Crystal & System & Theory & Remark & Result \\
\hline
bare TiN(100) & reaction [C4H9S]* + Y(MeCp)3 → MeCp* + [C4H9S]Y(MeCp)2 (Y(MeCp)3 = tris(methylcyclopentadienyl)yttrium) at a full inhibitor layer of butanethiol (bound by BuSH → C4H9S* + ½ H2; 5.6 per nm²), less one molecule per cell,, 1.78 nm² cell, gas at 10 Pa & transition-state theory on r2SCAN+rVV10 & not checked against measurements; from a constrained structure, not a true saddle; the reference layer relaxed to a lower form; with estimated vibrations & log10 γ (γ = reaction probability per collision) at 250 °C -42.3 \\
m-HfO$_{2}$($\bar{1}$11) with surface hydroxyls present as bridging OH (2.3 nm⁻²) and terminal OH (2.3 nm⁻²) & reaction [C4H9S]* + MoO2Cl2 → Cl* + [C4H9S]MoO2Cl at a full inhibitor layer of butanethiol (bound by BuSH + OH* → C4H9S* + H2O; 3.8 per nm²), 1.31 nm² cell, gas at 10 Pa & transition-state theory on r2SCAN+rVV10 & not checked against measurements; a higher saddle may lie on the way; no saddle was found; the products lie above the transition state; with estimated vibrations & log10 γ (γ = reaction probability per collision) at 400 °C -1.3 \\
amorphous SiO$_{2}$ with 4.1 OH/nm² & reaction O-H* + HfCl4 → O-HfCl3* + HCl at a full inhibitor layer of bis(dimethylamino)dimethylsilane (bound by SiMe2(NMe2)2 + H* → SiC4H12N* + C2H7N; 2.1 per nm²), 1.45 nm² cell, gas at 10 Pa & transition-state theory on rev-vdW-DF2//r2SCAN+rVV10 & not checked against measurements; from a constrained structure, not a true saddle; one patch of a glass that a learned potential made; the slab has a lower form; the top may be a constrained point on the way into the layer; with estimated vibrations & log10 γ (γ = reaction probability per collision) at 250 °C -2.0 \\